| Compound | Symmetry | Case | Method | Remark | Result | lab value |
|---|---|---|---|---|---|---|
| Sn(PF6)F | P1 | Cl_F, site 1a at 0.54 0.92 0.87 | r2SCAN+rVV10 with HSE06 band edges | - | (+1/0) thermodynamic transition level above the valence band edge 1.91 eV; (+1/0) thermodynamic transition level below the conduction band edge 4.34 eV | - |
| theta-Al2O3 | C2/m | N_O–V_Al complex | HSE06 hybrid DFT | N_O–v_Al(+4) may not be converged; N_O–v_Al can rearrange into a lower defect | (+4/+3) thermodynamic transition level above the valence band edge 0.46 eV; (+4/+3) thermodynamic transition level below the conduction band edge 6.10 eV | - |
| CdSiP2 | I-42d | H_i | HSE06 hybrid DFT | - | (+1/-1) thermodynamic transition level above the valence band edge 1.51 eV; (+1/-1) thermodynamic transition level below the conduction band edge 0.50 eV | - |
| bixbyite Sc2O3 | - | F_O–V_O complex | HSE06 hybrid DFT | - | (+3/+2) thermodynamic transition level above the valence band edge 3.23 eV; (+3/+2) thermodynamic transition level below the conduction band edge 2.47 eV; (+2/+1) thermodynamic transition level above the valence band edge 3.98 eV; (+2/+1) thermodynamic transition level below the conduction band edge 1.72 eV; (+1/0) thermodynamic transition level above the valence band edge 5.07 eV; (+1/0) thermodynamic transition level below the conduction band edge 0.63 eV | - |
| monoclinic HfO2 | P2_1/c | N_O–F_i complex | PBE0 | N_O–F_i(0) can rearrange into a lower defect; N_O–F_i can rearrange into a lower defect | (0/-2) thermodynamic transition level above the valence band edge 2.85 eV | - |
| 4H-SiC | - | Ga_Si | r2SCAN meta-GGA | - | (0/-1) thermodynamic transition level above the valence band edge 0.11 eV | SiC (4H, P63mc): defect level above the valence band = 267 meV, or 0.267 eV (single crystal, for Ga, acceptor, cubic and hexagonal sites alike, photoluminescence) |
| Ca2Ta2O7 | C2/m | H_i | HSE06 hybrid DFT | - | (+1/-1) thermodynamic transition level above the valence band edge 4.39 eV; (+1/-1) thermodynamic transition level below the conduction band edge 1.86 eV | - |
| ScWN3 | R3c | H_i | r2SCAN with HSE06 band edges | - | (+1/0) thermodynamic transition level above the valence band edge 2.44 eV; (+1/0) thermodynamic transition level below the conduction band edge 0.00 eV | - |
| K3BAs2 | C2/c | V_B | HSE06 hybrid DFT | - | (+1/0) thermodynamic transition level above the valence band edge 0.61 eV; (+1/0) thermodynamic transition level below the conduction band edge 1.50 eV; (0/-1) thermodynamic transition level above the valence band edge 1.29 eV; (0/-1) thermodynamic transition level below the conduction band edge 0.82 eV | - |
| Na2PdO2 | Immm | V_Na | r2SCAN with HSE06 band edges | further charges may be stable | (0/-1) thermodynamic transition level above the valence band edge 0.79 eV; (0/-1) thermodynamic transition level below the conduction band edge 2.32 eV | - |
| Na2HfSi2O7 | P-1 | H_i | r2SCAN with HSE06 band edges | - | (+1/-1) thermodynamic transition level above the valence band edge 4.33 eV; (+1/-1) thermodynamic transition level below the conduction band edge 2.14 eV | - |
| In4As3P | Pmm2 | P_In, site 1a at 0 0 0 | HSE06 hybrid DFT | - | (+2/+1) thermodynamic transition level above the valence band edge 0.62 eV; (+2/+1) thermodynamic transition level below the conduction band edge 0.02 eV; (+1/0) thermodynamic transition level above the valence band edge 0.64 eV; (+1/0) thermodynamic transition level below the conduction band edge 0.00 eV | - |
| cubic BAs | - | V_As–H_i complex | HSE06 hybrid DFT | v_As–H_i(0) can rearrange into a lower defect; v_As–H_i(-1) can rearrange into a lower defect; v_As–H_i can rearrange into a lower defect | (0/-1) thermodynamic transition level above the valence band edge 1.02 eV; (0/-1) thermodynamic transition level below the conduction band edge 0.81 eV | - |
| Cu2HgSnSeS3 | Cm | Er on Hg's site | r2SCAN with HSE06 band edges | 4f levels left out | (+1/0) thermodynamic transition level above the valence band edge 0.61 eV; (+1/0) thermodynamic transition level below the conduction band edge 0.01 eV | - |
| Au3ScO6 | P-1 | Au_i | r2SCAN with HSE06 band edges | further charges may be stable | (+3/+2) thermodynamic transition level above the valence band edge 0.55 eV; (+3/+2) thermodynamic transition level below the conduction band edge 1.99 eV; (+2/+1) thermodynamic transition level above the valence band edge 0.70 eV; (+2/+1) thermodynamic transition level below the conduction band edge 1.84 eV; (+1/0) thermodynamic transition level above the valence band edge 1.03 eV; (+1/0) thermodynamic transition level below the conduction band edge 1.51 eV | - |
| K2Mg2AsP | P4mm | H_i | r2SCAN+rVV10 with HSE06 band edges | further charges may be stable | (+1/-1) thermodynamic transition level above the valence band edge 1.44 eV; (+1/-1) thermodynamic transition level below the conduction band edge 0.83 eV | - |
| α-quartz SiO2 | - | As_Si–As_Si complex | PBE0 | the host may rearrange around As_Si–As_Si(0); the host may rearrange around As_Si–As_Si(-2) | (0/-2) thermodynamic transition level above the valence band edge 5.52 eV | - |
| ZnInAlO4 | Cmcm | N on O's site, site 8g at 0.24 0.51 0.25 | DD-RSH-CAM | - | (+1/0) thermodynamic transition level above the valence band edge 0.25 eV; (+1/0) thermodynamic transition level below the conduction band edge 4.63 eV; (0/-1) thermodynamic transition level above the valence band edge 2.57 eV; (0/-1) thermodynamic transition level below the conduction band edge 2.32 eV | - |
| β-Si3N4 | - | Al_Si–Si_N complex | HSE06 hybrid DFT | - | (+2/0) thermodynamic transition level above the valence band edge 1.80 eV; (+2/0) thermodynamic transition level below the conduction band edge 3.97 eV; (0/-2) thermodynamic transition level above the valence band edge 3.72 eV; (0/-2) thermodynamic transition level below the conduction band edge 2.06 eV | - |
| ZrMo2O8 | C2/m | interstitial O | r2SCAN+rVV10 with HSE06 band edges | - | (+1/0) thermodynamic transition level above the valence band edge 1.44 eV; (+1/0) thermodynamic transition level below the conduction band edge 2.85 eV; (0/-2) thermodynamic transition level above the valence band edge 2.63 eV; (0/-2) thermodynamic transition level below the conduction band edge 1.66 eV | - |
| Sr6TiO8 | Fm-3m | N on O's site, site 24e at 0.2 0 0 | r2SCAN with HSE06 band edges | further charges may be stable | (+3/0) thermodynamic transition level above the valence band edge 1.63 eV; (+3/0) thermodynamic transition level below the conduction band edge 3.12 eV; (0/-1) thermodynamic transition level above the valence band edge 1.91 eV; (0/-1) thermodynamic transition level below the conduction band edge 2.84 eV | - |
| HfSiO4 | I41/amd | F on O's site next to N on O's site | HSE06 hybrid DFT | the host may rearrange around F_O–N_O(-2) | (0/-2) thermodynamic transition level above the valence band edge 5.92 eV; (0/-2) thermodynamic transition level below the conduction band edge 1.32 eV | - |
| CdZnSe2 | I-42d | Li_Zn | DD-RSH-CAM | further charges may be stable | (+1/-1) thermodynamic transition level above the valence band edge 0.38 eV; (+1/-1) thermodynamic transition level below the conduction band edge 2.07 eV | - |
| AlICl6 | P2_1 | O_Cl, site 2a at 0.19 0.81 0.95 | HSE06 hybrid DFT | - | (+1/0) thermodynamic transition level above the valence band edge 0.78 eV; (+1/0) thermodynamic transition level below the conduction band edge 2.64 eV; (0/-1) thermodynamic transition level above the valence band edge 1.61 eV; (0/-1) thermodynamic transition level below the conduction band edge 1.81 eV | - |
| Al7BN8 | Cm | Cr_Al, site 4b at 0.34 0.24 0.17 | DD-RSH-CAM | - | (0/-1) thermodynamic transition level above the valence band edge 3.83 eV; (0/-1) thermodynamic transition level below the conduction band edge 2.14 eV; (-1/-2) thermodynamic transition level above the valence band edge 5.24 eV; (-1/-2) thermodynamic transition level below the conduction band edge 0.72 eV; (-2/-3) thermodynamic transition level above the valence band edge 5.77 eV; (-2/-3) thermodynamic transition level below the conduction band edge 0.19 eV | - |
| SrSbS2F | P-1 | N_S, site 2i at 0.16 0.38 0.38 | DD-RSH-CAM | - | (+1/0) thermodynamic transition level above the valence band edge 1.44 eV; (+1/0) thermodynamic transition level below the conduction band edge 1.01 eV; (0/-1) thermodynamic transition level above the valence band edge 1.69 eV; (0/-1) thermodynamic transition level below the conduction band edge 0.76 eV | - |
| MgCdZn2Se4 | I-42m | Al_Zn | r2SCAN+rVV10 with HSE06 band edges | - | (+1/0) thermodynamic transition level above the valence band edge 2.40 eV; (+1/0) thermodynamic transition level below the conduction band edge 0.03 eV | - |
| MgHgSe2 | P3m1 | Li on Mg's site | r2SCAN+rVV10 with HSE06 band edges | - | (0/-1) thermodynamic transition level above the valence band edge 0.06 eV; (0/-1) thermodynamic transition level below the conduction band edge 1.08 eV | - |
| LaTa3O9 | C2/m | V_O, site 4i at 0.32 0 0.0 | r2SCAN with HSE06 band edges | further charges may be stable | (+2/+1) thermodynamic transition level above the valence band edge 3.79 eV; (+2/+1) thermodynamic transition level below the conduction band edge 0.00 eV; (+1/0) thermodynamic transition level above the valence band edge 3.79 eV; (+1/0) thermodynamic transition level below the conduction band edge 0.00 eV | - |
| ZnBeTe2 | Pmn2_1 | Li_Be | HSE06 hybrid DFT | - | (0/-1) thermodynamic transition level above the valence band edge 0.06 eV; (0/-1) thermodynamic transition level below the conduction band edge 2.51 eV | - |
| wurtzite AlN | - | Li_Al–Zn_Al complex | HSE06 hybrid DFT | - | (+1/0) thermodynamic transition level above the valence band edge 0.32 eV; (+1/0) thermodynamic transition level below the conduction band edge 5.28 eV; (0/-1) thermodynamic transition level above the valence band edge 0.92 eV; (0/-1) thermodynamic transition level below the conduction band edge 4.68 eV; (-1/-2) thermodynamic transition level above the valence band edge 1.66 eV; (-1/-2) thermodynamic transition level below the conduction band edge 3.94 eV | - |
| AlVO4 | P-1 | Mg on Al's site, site 2i at 0.46 0.38 0.71 | r2SCAN with HSE06 band edges | further charges may be stable | (0/-1) thermodynamic transition level above the valence band edge 1.16 eV; (0/-1) thermodynamic transition level below the conduction band edge 3.55 eV | - |